DFT results

Calculations on a nanosheet of HfTi2Se6 (+2.4% in-plane uniaxial strain perpendicular to the shortest lattice vector, other dimensions fixed) with DFT-PBEsol yield a work function of 5.29 eV.